DFT results

According to MACE-MPA-0 (machine-learned potential), the neutral point defect V$_{\mathrm{Al}}$ in Al$_2$Nb$_2$Ti$_3$C$_3$ [R$\bar{3}$m] (vs. pure elements, 40 atoms/cell) has an energy of formation of 2.5 eV.
According to r2SCAN+D3(BJ), W$_3$TaS$_7$Se [Cm] has an average DOS within approximately ±0.4 eV of the Fermi level of 0.247 states/eV per atom.
According to SevenNet-l3i5 (machine-learned potential), Rh$_3$W [Pmmn] has a G$_{VRH}$ of 68.52 GPa, a Young's modulus (Voigt–Reuss–Hill average) of 189.0 GPa, a Poisson's ratio (Voigt–Reuss–Hill average) of 0.379, a polycrystalline longitudinal sound velocity of 5.006 km/s, an isotropic aggregate V$_S$ of 2.208 km/s and a Debye temperature from elastic constants of 304.0 K.
According to r²SCAN, the (010) facet of MoWZrN$_2$ [Cc] (film thickness 10.4 Å) has an E$_{vac}$ − E$_F$ of 3.3 eV.
At the r²SCAN level, AgLaSrTe$_3$ [P2$_1$/m] shows a calculated bandgap energy of 1.2 eV.
At the r2SCAN+SOC level, the neutral point defect V$_{\mathrm{S}}$ (next to 1 Al, 2 Cd and 1 Cu) in AlCdCuS$_3$ [Cm] (vs. pure elements, 36 atoms/cell) (remark: doubtful: it includes the strain energy of another functional's geometry) shows an energy of formation of 2.9 eV.
At the HISS level, the (11$\bar{2}$0) facet of RuFrF$_6$ [R$\bar{3}$m] (film thickness 12.2 Å) shows a magnetic moment of 0.4 μB/atom.
At the AM05 level, the (11$\bar{2}$0) facet of PtRb$_4$As$_2$ [R$\bar{3}$m] (film thickness 11.6 Å) shows an E$_{vac}$ − E$_F$ of 1.5 eV.
According to HISS, the (11$\bar{2}$0) facet of In$_2$NiPt$_3$La$_2$ [P3m1] (film thickness 9.1 Å) has a calculated bandgap energy of 0.0 eV.
According to r²SCAN, IrThSi$_3$ [I4mm] (-2% biaxial strain in the (001) plane, indexed on the ordered cell) has an average DOS within approximately ±0.4 eV of the Fermi level of 0.351 states/eV per atom.
According to PET-OMat-S (machine-learned potential), the (100) surface of K2PdTe2 [Immm] (6.0 Å film) has a γ$_{surf}$ of 0.5 J/m^2.
At the HSE level, the (100) facet of Ag$_3$Br$_2$Cl$_2$ [P$\bar{1}$] (film thickness 7.8 Å) shows an E$_{vac}$ − E$_{VBM}$ of 7.0 eV.
According to HSE, Y2Pt3AgGe4 [P-4m2] has an average DOS within approximately ±0.4 eV of the Fermi level of 0.330 states/eV per atom.
At the v2-sregTM level, AuY$_2$Si$_2$ [P4/mbm] shows a calculated bandgap energy of 0.0 eV.
According to rev-vdW-DF2, a neutral B interstitial in LaAg6Al6 [C2/m] (26-atom cell) has an average DOS within approximately ±0.4 eV of the Fermi level of 0.290 states/eV per atom.
According to SCAN+rVV10, a (10$\bar{1}$0)-cut slab of Fe$_2$Ge (around 11 angstroms thick, outermost iron swapped out for platinum) has a magnetic moment of 1.4 μB/atom.
At the vdW-DF3-opt2 level, the point defect Zn$_{\mathrm{Ni}}$ (site 5 of 5) in Ni$_{12}$PtSb$_3$ [P4/mmm] (8.33% Zn doping) shows an average DOS within approximately ±0.4 eV of the Fermi level of 1.075 states/eV per atom.
According to MGGAC, the neutral point defect V$_{\mathrm{Pd}}$ in Sn$_2$AgPdLa [P4/nmm] (calculated in a cell of 30 atoms) has an average DOS within approximately ±0.4 eV of the Fermi level of 0.425 states/eV per atom.
According to rVV10, 1T-PdS$_2$ [P$\bar{3}$m1] has an average DOS within approximately ±0.4 eV of the Fermi level of 0.350 states/eV per atom.
At the GGA-PBEsol level, the (010) facet of CrTl$_2$AgCl$_6$ [C2/m] (film thickness 13.8 Å) shows a max. atomic spin moment m$_s$ of 2.720 μ_B.
At the r²SCAN level, the (010) facet of PbCdAsP [Cc] (film thickness 4.3 Å) shows an E$_{vac}$ − E$_{VBM}$ of 5.4 eV.
According to GGA-PBEsol, SnCoFe$_2$ [F$\bar{4}$3m] has a lattice parameter a of 5.889 angstrom.
According to PBEsol+D3, SrCaMgPBi [Cmc21] has a m$_e$* of 0.28 m_e.
At the PBEsol+DMFT level, the neutral point defect V$_{\mathrm{Ga}}$ (11-fold site) in Ga$_4$Mn$_3$ [R$\bar{3}$m] (calculated in a cell of 28 atoms) shows a highest long-lived on-site d-electron moment in the paramagnetic (PM) phase of 2.970 μ_B and a largest instantaneous d-shell magnetic moment of 3.251 μ_B.